When Ba$_2$Sc$_2$CoO$_6$ [Fmmm] is calculated with PBE+U, the cell parameter a is 5.619 Å, the lattice parameter b is 5.666 Å and the c is 22.27 Å.